DFT results

[r2SCAN+rVV10 with HSE06 band edges] P21/m MoTe2(001) contact on Pm-3m SrTiO3(110) (remark: this method failed a lab check: a barrier's change between two metals on one substrate): n-type Schottky barrier height = 0.78 eV, p-type Schottky barrier height = 2.55 eV
[r2SCAN with HSE06 band edges] ZnTe(110) covered by CoSi (remark: this method failed a lab check: a barrier's change between two contacts on one III–V crystal; this method failed a lab check: a barrier's change between two nitrides or other such compounds on Si or Ge): n-type Schottky barrier height = 1.05 eV, p-type Schottky barrier height = 0.90 eV
[r2SCAN with HSE06 band edges] CdSe(0001) covered by ScNiGa2 (remark: this method failed its lab check): n-type Schottky barrier height = -0.45 eV, p-type Schottky barrier height = 1.86 eV
[r2SCAN+rVV10 with HSE06 band edges] WO3(−101) (monoclinic tungsten trioxide type) covered by TiN(001): n-type Schottky barrier height = -0.04 eV